Computed values

We ran HSE06 on monoclinic HfO2 with a (310) twin boundary (remark: from thin grains and few k-points, so it can be tenths of an eV off; the two grains' band edges are offset, which narrows the gap; a lower structure may exist) and found that its computed bandgap is 4.95 eV, its E_HO − E_VBM(bulk) is 0.59 eV and its lowest unoccupied level measured from the bulk CBM is -0.08 eV.
When the band of the symmetric Si-C stretch of CH3 bonded to Si (mixed with the rock of CH3 bonded to Si; motion of the slab's own bonds; one mode per cell) on amorphous SiO2 with 4.1 Si-CH3 per nm² (1.5 nm² cell) is calculated with rev-vdW-DF2 (remark: such values missed their lab check in r2SCAN+rVV10; one small patch, and a learned potential made the glass; less sure, as it couples to atoms that were held), the harmonic vibrational frequency is 673 1/cm.
When tetragonal (P42/nmc) ZrO2:Al with Al at a cation-site fraction of 6.25% and compensating V_O at an O-site fraction of 1.56% (clamped to the polar phase's (001) plane at -1% biaxial strain, in its own lowest orientation, one quasi-random Zr30Al2O63 cell) is calculated with LDA (remark: not checked against measurements), the mean optical dielectric constant is 5.42.
We ran r2SCAN+rVV10 on the reaction Zn* + 2 F* + NH3(g) → Zn vacancy + ZnF(NH2)(g) + HF(g) at a top Zn atom (originally bonded to 4 F and 1 O) on surface-fluorinated wurtzite ZnO(10-10), θ(F) = 11.9 nm⁻² (1.34 nm² cell) (remark: this method missed its lab check on which materials etch; the surface is metastable, as it has a lower form) and found that its overall reaction energy, normalised to the number of atoms removed is 3.22 eV.